Simulation summary

compound & symmetry & system & functional & calculated bandgap [eV] \\
\hline
Bi2Pd4Sr & - & (001) surface slab, about 11 Å thick (on the ordered crystal's own axes), with As for the outermost Bi & HSE03 & 0.00 \\
CuAl8 & I4/mmm & (100) surface, 8.4 Å film & HSE06 & 0.00 \\
CuAu2Pd2 (110) surface & C2/m, monoclinic & 14.1 Å film & HSE06 & 0.00 \\
VSnS2Se2 & P2/m & sheet, 2 layers & r²SCAN+D3(BJ) & 0.00 \\